Calculations on Au₂Ca (space group Imma, orthorhombic) with r2SCAN+SOC + Boltzmann transport (remark: the same calculation in r2SCAN missed its lab check) yield an electron mean free path at 295 K, as ρλ over the phonon-limited resistivity (along a) of 12.6 nm, an electron mean free path at 295 K, as ρλ over the phonon-limited resistivity (along b) of 11.9 nm, an electron mean free path at 295 K, as ρλ over the phonon-limited resistivity (along c) of 11.9 nm, a current-weighted electron mean free path at 295 K (along a) of 13.3 nm, a current-weighted electron mean free path at 295 K (along b) of 12.8 nm and a current-weighted electron mean free path at 295 K (along c) of 12.3 nm. Calculations on Ag₂Ca (space group Imma, orthorhombic) with RPBE + Boltzmann transport (remark: the same calculation in r2SCAN missed its lab check) yield an electron mean free path at 295 K, as ρλ over the phonon-limited resistivity (along a) of 20.7 nm, an electron mean free path at 295 K, as ρλ over the phonon-limited resistivity (along b) of 17.7 nm, an electron mean free path at 295 K, as ρλ over the phonon-limited resistivity (along c) of 19.0 nm, a current-weighted electron mean free path at 295 K (along a) of 21.4 nm, a current-weighted electron mean free path at 295 K (along b) of 19.6 nm and a current-weighted electron mean free path at 295 K (along c) of 19.6 nm.